Computed values

InAg₂SnBi in C2/m, no. 12 / r²SCAN / ρ: 8.630 g cm⁻³ / ⟨dNN⟩: 2.859 Å / unit cell dimension a: 13.68 Å / b-axis length: 4.714 Å / c: 10.30 Å / β (conventional cell): 130.3 °
LaIr₂Al₂ in I4/mmm, no. 139 / r²SCAN / ρ: 10.04 g cm⁻³ / ⟨dNN⟩: 2.630 Å / unit cell dimension a: 4.332 Å / c: 10.17 Å / average of the 5 shortest interatomic distances from the Al site: 2.519 Å
Sr₂Zn₃Cd₅ in P-4m2, no. 115 / GGA-PBEsol / V/N: 23 Å³/atom
Mg₂HfBiO₆ in R3, no. 146, -2.4% (0001) biaxial strain / r²SCAN (remark: doubtful) / E(ε) − E(0): 14.29 meV/atom
Hf₂TeSH₂Br₂ in Pm, no. 6 / G0W0+BSE / median optical transition energy E_med: 5.688 eV
Zr₈Fe₃Pt in C222, no. 21, shear strain of +1.2% between the [001] and [010] directions / MACE-MPA-0 (machine-learned potential) / E(ε) − E(0): 0.187 meV/atom / stress in shear: 0.260 GPa
Ga₅Al₃As₈ in R3m, no. 160, R3m ordered phase, 25% dissimilar pairs / MS0 (remark: doubtful: it includes the strain energy of another functional's geometry) / ΔHf: -0.5 eV per atom
Pb₃HgTe₄ in P4/mmm, no. 123, at p = 2 GPa / PET-MAD-S 1.6 (machine-learned potential) / V/N: 32 Å³/atom